Computed values

## Cd3Al2Ge3O12 [Ia-3d]
r2SCAN+rVV10 results
shear modulus: 83 GPa
Young's modulus: 213 GPa

## monoclinic AgPt2Se4 [#10]
r2SCAN+rVV10 results
shear modulus: 25 GPa
Young's modulus: 68 GPa

## orthorhombic SrMg4Ag [#51]
r2SCAN results
shear modulus: 20 GPa
Young's modulus: 50 GPa

## Cs2MnF5 [P4/mmm]
r2SCAN+U results
shear modulus: 13 GPa
Young's modulus: 33 GPa